Within HSE, Co2IrNiZr2 (space group C2/m, no. 12) is found to have a frequency of the lowest Γ-point optical mode (negative values denote imaginary frequencies) of 41.20 cm^-1.